RuSi in Pm-3m, (110)[001] shear loading, all other σ_ij = 0; DFT-r2SCAN; shear modulus G at small strain 75 GPa
O dangling bond (backed by three Hf) with added H near the interface of amorphous HfO2 on monolayer WS2, within non-crystalline HfO2, 1.9 Å from interface no. 1; HISS (remark: one site in one model; a lower structure may be missing; not checked against measurements); E_pass with H2 molecules, E_F at midgap of monolayer WS2, negative means exothermic -1.33 eV